Computed values

* CoNi₃Cu₃ [Cm]: GGA-PBEsol net magnetic moment 0.5 μB per atom
* VPd₅(100) slab [Cmmm], d_slab = 5.8 Å: optPBE-vdW net magnetic moment 0.2 μB per atom
* FeCo₂Pt, slab model of the (100) surface, roughly 7 Å in thickness, outermost Fe sites occupied by Ru: GGA-PBEsol net magnetic moment 1.5 μB per atom
* CuCoCl3I [P1]: LDA net magnetic moment 0.7 μB per atom
* HfNb₂TiO₈(010) slab [Cmm2], d_slab = 10.1 Å: GGA-PBEsol (remark: doubtful: the cells may differ in a second way, such as a distortion that only some of them made, so their differences needn't come from the stated change) net magnetic moment 0.1 μB per atom
* Co2NiAl4 [R3m], (11-20) surface, 4.1 Å film: AM05 net magnetic moment 0.3 μB per atom
* PdNi₄Cu₄ [I4/mmm]: r2SCAN+rVV10 net magnetic moment 0.2 μB per atom
* CdNiF₄(010) slab [Cmmm], d_slab = 10.4 Å: GGA-PBEsol net magnetic moment 0.3 μB per atom
* MnNiS₄ [C2/m], 2D sheet, thickness 1 layer: MS-PBEl net magnetic moment 0.5 μB per atom
* V₂SnO₆ [P-31m]: GGA-PBEsol net magnetic moment 0.2 μB per atom
* GdPd2In [Fm-3m], (110) surface, 7.1 Å film: HSE net magnetic moment 1.8 μB per atom
* GdP₅(001) slab [P2₁/m], d_slab = 5.2 Å: GGA-PBEsol (remark: doubtful: the cells may differ in a second way, such as a distortion that only some of them made, so their differences needn't come from the stated change) net magnetic moment 1.1 μB per atom